Computed values

Crystal & Symmetry & System & Method & Surface energy [J/m2] \\
\hline
MgPb3S4 & R-3m & (10-10) surface, 5.8 Å film & r²SCAN & 0.46 \\